CsAuP (cesium gold phosphide) (space group C2/m)
functional: r2SCAN+rVV10
ρ: 6.83 g/cm³
decomposition energy (negative if stable): 47 meV per atom
cohesive energy: 3.26 eV per atom

chalcopyrite InAgS2 (space group I-42d)
functional: r2SCAN+rVV10
ρ: 4.91 g/cm³
decomposition energy (negative if stable): -10 meV per atom
cohesive energy: 3.55 eV per atom
measured: density = 5 g/cm³ (chalcopyrite, low-temperature form)

LaCu4AuP2 (space group P4/mmm)
functional: r2SCAN
ρ: 7.92 g/cm³
decomposition energy (negative if stable): 98 meV per atom
density of states at the Fermi energy: 0.34 per eV per atom

Y-Ni-Be compound YNi3Be2 (space group Cmmm)
functional: r2SCAN+rVV10
ρ: 6.36 g/cm³
decomposition energy (negative if stable): 84 meV per atom
cohesive energy: 4.84 eV per atom
density of states at the Fermi energy: 0.56 per eV per atom